DFT results

Crystal  Case  Theory  Remark  ¹⁷O QCC (C_Q) [MHz]  Asymmetry parameter η of the electric field gradient tensor
low-density amorphous InGaZnO₄ (5.24 g/cm³)  O atom (bonded to 2 In and 1 Ga at 1.85 to 2.14 Å), defect-free quenched configuration #4  r²SCAN  such values missed their lab check; a learned potential made the glass; the sign means little, as η is near 1  -3.32  0.91